Simulation summary

Crystal	Symmetry	Theory	Result
sodium manganese chromium telluride Na2MnCrTe4	P2/m	r2SCAN+rVV10	Drude plasma frequency 1.85 eV; rms band velocity at the Fermi level 3.54 ×10⁵ m/s; interconnect figure of merit ρλ 55.0 ×10⁻¹⁶ Ω m²; minimum plasma frequency 1.29 eV; maximum plasma frequency 2.14 eV; product of bulk resistivity and mean free path (ρ0λ) along the optimal axis 42.0 ×10⁻¹⁶ Ω m²
La2Rh4InGa3	P-4m2	r2SCAN	Drude plasma frequency 3.79 eV; rms band velocity at the Fermi level 5.07 ×10⁵ m/s; interconnect figure of merit ρλ 17.9 ×10⁻¹⁶ Ω m²; minimum plasma frequency 2.88 eV; maximum plasma frequency 4.17 eV; product of bulk resistivity and mean free path (ρ0λ) along the optimal axis 14.6 ×10⁻¹⁶ Ω m²
La-Ni-Au compound La2NiAu	P2_1/m	r2SCAN	Drude plasma frequency 4.06 eV; rms band velocity at the Fermi level 4.54 ×10⁵ m/s; interconnect figure of merit ρλ 14.3 ×10⁻¹⁶ Ω m²; minimum plasma frequency 3.70 eV; maximum plasma frequency 4.51 eV; product of bulk resistivity and mean free path (ρ0λ) along the optimal axis 11.8 ×10⁻¹⁶ Ω m²
tantalum chromium zinc nitride Ta2Cr4Zn3N3	C2/c	r2SCAN	Drude plasma frequency 1.54 eV; rms band velocity at the Fermi level 1.64 ×10⁵ m/s; interconnect figure of merit ρλ 36.3 ×10⁻¹⁶ Ω m²; minimum plasma frequency 0.92 eV; maximum plasma frequency 1.83 eV; product of bulk resistivity and mean free path (ρ0λ) along the optimal axis 26.1 ×10⁻¹⁶ Ω m²
Hf-Ru-Ir compound Hf2RuIr	Cmcm	r2SCAN	Drude plasma frequency 4.25 eV; rms band velocity at the Fermi level 5.04 ×10⁵ m/s; interconnect figure of merit ρλ 14.9 ×10⁻¹⁶ Ω m²; minimum plasma frequency 3.05 eV; maximum plasma frequency 4.92 eV; product of bulk resistivity and mean free path (ρ0λ) along the optimal axis 11.8 ×10⁻¹⁶ Ω m²
titanium manganese ruthenium silicide Ti3Mn2RuSi3	Amm2	r2SCAN	Drude plasma frequency 2.55 eV; rms band velocity at the Fermi level 2.72 ×10⁵ m/s; interconnect figure of merit ρλ 22.3 ×10⁻¹⁶ Ω m²; minimum plasma frequency 0.74 eV; maximum plasma frequency 3.91 eV; product of bulk resistivity and mean free path (ρ0λ) along the optimal axis 10.3 ×10⁻¹⁶ Ω m²
La3O4Te	P4/mmm	r2SCAN	Drude plasma frequency 2.56 eV; rms band velocity at the Fermi level 4.38 ×10⁵ m/s; interconnect figure of merit ρλ 39.9 ×10⁻¹⁶ Ω m²; minimum plasma frequency 0.15 eV; maximum plasma frequency 3.14 eV; product of bulk resistivity and mean free path (ρ0λ) along the optimal axis 26.6 ×10⁻¹⁶ Ω m²
La-Y-In compound La2Y2In	R-3m	r2SCAN	Drude plasma frequency 2.78 eV; rms band velocity at the Fermi level 3.32 ×10⁵ m/s; interconnect figure of merit ρλ 22.4 ×10⁻¹⁶ Ω m²; minimum plasma frequency 2.07 eV; maximum plasma frequency 3.07 eV; product of bulk resistivity and mean free path (ρ0λ) along the optimal axis 18.8 ×10⁻¹⁶ Ω m²
lanthanum titanium vanadium oxide La2Ti3VO10	C222	r2SCAN+U	Drude plasma frequency 1.46 eV; rms band velocity at the Fermi level 3.68 ×10⁵ m/s; interconnect figure of merit ρλ 86.4 ×10⁻¹⁶ Ω m²; minimum plasma frequency 0.05 eV; maximum plasma frequency 1.81 eV; product of bulk resistivity and mean free path (ρ0λ) along the optimal axis 56.3 ×10⁻¹⁶ Ω m²
Ca-Ni compound Ca4Ni	Ibam	r2SCAN	Drude plasma frequency 2.83 eV; rms band velocity at the Fermi level 3.78 ×10⁵ m/s; interconnect figure of merit ρλ 24.9 ×10⁻¹⁶ Ω m²; minimum plasma frequency 2.69 eV; maximum plasma frequency 3.06 eV; product of bulk resistivity and mean free path (ρ0λ) along the optimal axis 22.1 ×10⁻¹⁶ Ω m²
barium silver nitride BaAgN	C2/m	r2SCAN+rVV10	Drude plasma frequency 2.88 eV; rms band velocity at the Fermi level 3.99 ×10⁵ m/s; interconnect figure of merit ρλ 25.8 ×10⁻¹⁶ Ω m²; minimum plasma frequency 1.91 eV; maximum plasma frequency 3.51 eV; product of bulk resistivity and mean free path (ρ0λ) along the optimal axis 17.7 ×10⁻¹⁶ Ω m²
La6AsP2Te3	C2/m	r2SCAN+rVV10	Drude plasma frequency 2.97 eV; rms band velocity at the Fermi level 4.89 ×10⁵ m/s; interconnect figure of merit ρλ 28.8 ×10⁻¹⁶ Ω m²; minimum plasma frequency 2.47 eV; maximum plasma frequency 3.32 eV; product of bulk resistivity and mean free path (ρ0λ) along the optimal axis 23.6 ×10⁻¹⁶ Ω m²
Nb-Ru-Au compound Nb12RuAu3	Pmmm	r2SCAN	Drude plasma frequency 2.54 eV; rms band velocity at the Fermi level 1.93 ×10⁵ m/s; interconnect figure of merit ρλ 16.8 ×10⁻¹⁶ Ω m²; minimum plasma frequency 2.45 eV; maximum plasma frequency 2.67 eV; product of bulk resistivity and mean free path (ρ0λ) along the optimal axis 16.1 ×10⁻¹⁶ Ω m²
Y6Si2AsSe3	C2/m	r2SCAN	Drude plasma frequency 3.15 eV; rms band velocity at the Fermi level 7.18 ×10⁵ m/s; interconnect figure of merit ρλ 36.8 ×10⁻¹⁶ Ω m²; minimum plasma frequency 2.70 eV; maximum plasma frequency 3.46 eV; product of bulk resistivity and mean free path (ρ0λ) along the optimal axis 31.5 ×10⁻¹⁶ Ω m²
V5Mo3	P4/mmm	r2SCAN	Drude plasma frequency 6.59 eV; rms band velocity at the Fermi level 4.65 ×10⁵ m/s; interconnect figure of merit ρλ 5.94 ×10⁻¹⁶ Ω m²; minimum plasma frequency 5.59 eV; maximum plasma frequency 7.04 eV; product of bulk resistivity and mean free path (ρ0λ) along the optimal axis 5.08 ×10⁻¹⁶ Ω m²
nickel cobalt palladium sulfide NiCoPdS4	Imma	r2SCAN	Drude plasma frequency 3.17 eV; rms band velocity at the Fermi level 4.07 ×10⁵ m/s; interconnect figure of merit ρλ 20.5 ×10⁻¹⁶ Ω m²; minimum plasma frequency 3.13 eV; maximum plasma frequency 3.22 eV; product of bulk resistivity and mean free path (ρ0λ) along the optimal axis 19.8 ×10⁻¹⁶ Ω m²
Sr-Pt-Ag compound Sr6PtAg5	Cmmm	r2SCAN	Drude plasma frequency 4.75 eV; rms band velocity at the Fermi level 5.84 ×10⁵ m/s; interconnect figure of merit ρλ 13.7 ×10⁻¹⁶ Ω m²; minimum plasma frequency 4.61 eV; maximum plasma frequency 4.96 eV; product of bulk resistivity and mean free path (ρ0λ) along the optimal axis 12.4 ×10⁻¹⁶ Ω m²
Sr-Zn-Ga-Sn compound Sr2Zn4GaSn3	P-4m2	r2SCAN	Drude plasma frequency 4.37 eV; rms band velocity at the Fermi level 8.61 ×10⁵ m/s; interconnect figure of merit ρλ 24.6 ×10⁻¹⁶ Ω m²; minimum plasma frequency 1.80 eV; maximum plasma frequency 5.19 eV; product of bulk resistivity and mean free path (ρ0λ) along the optimal axis 18.0 ×10⁻¹⁶ Ω m²
La5SbTe4	I4/mmm	r2SCAN+rVV10	Drude plasma frequency 4.29 eV; rms band velocity at the Fermi level 6.45 ×10⁵ m/s; interconnect figure of merit ρλ 17.8 ×10⁻¹⁶ Ω m²; minimum plasma frequency 3.96 eV; maximum plasma frequency 4.44 eV; product of bulk resistivity and mean free path (ρ0λ) along the optimal axis 16.5 ×10⁻¹⁶ Ω m²
Y-Sc-Ir-Zn compound YScIrZn	F-43m	r2SCAN	Drude plasma frequency 5.06 eV; rms band velocity at the Fermi level 5.91 ×10⁵ m/s; interconnect figure of merit ρλ 11.6 ×10⁻¹⁶ Ω m²
Nb-W compound NbW8	I4/mmm	r2SCAN	Drude plasma frequency 6.64 eV; rms band velocity at the Fermi level 8.66 ×10⁵ m/s; interconnect figure of merit ρλ 10.2 ×10⁻¹⁶ Ω m²; minimum plasma frequency 6.50 eV; maximum plasma frequency 6.92 eV; product of bulk resistivity and mean free path (ρ0λ) along the optimal axis 9.27 ×10⁻¹⁶ Ω m²
Sc-Ru-Ga compound Sc8RuGa2	C2/m	r2SCAN	Drude plasma frequency 2.03 eV; rms band velocity at the Fermi level 2.17 ×10⁵ m/s; interconnect figure of merit ρλ 28.0 ×10⁻¹⁶ Ω m²; minimum plasma frequency 1.64 eV; maximum plasma frequency 2.44 eV; product of bulk resistivity and mean free path (ρ0λ) along the optimal axis 21.1 ×10⁻¹⁶ Ω m²
Y-Ag-Zn-Al compound Y4AgZnAl2	R-3m	r2SCAN	Drude plasma frequency 3.08 eV; rms band velocity at the Fermi level 3.45 ×10⁵ m/s; interconnect figure of merit ρλ 20.6 ×10⁻¹⁶ Ω m²; minimum plasma frequency 3.06 eV; maximum plasma frequency 3.11 eV; product of bulk resistivity and mean free path (ρ0λ) along the optimal axis 20.5 ×10⁻¹⁶ Ω m²
yttrium nickel aluminum boride YNi3AlB	P6/mmm	r2SCAN	Drude plasma frequency 4.37 eV; rms band velocity at the Fermi level 3.90 ×10⁵ m/s; interconnect figure of merit ρλ 10.8 ×10⁻¹⁶ Ω m²; minimum plasma frequency 4.27 eV; maximum plasma frequency 4.58 eV; product of bulk resistivity and mean free path (ρ0λ) along the optimal axis 10.3 ×10⁻¹⁶ Ω m²